First-principles data

With r2SCAN, from the optical spectrum, we obtain for Sc4CO3 (Pm-3m) a Drude plasma frequency of 5.03 eV.
Calculations on ThNd7B48 (P4/mmm) with r2SCAN, from the optical spectrum yield a Drude plasma frequency of 5.31 eV.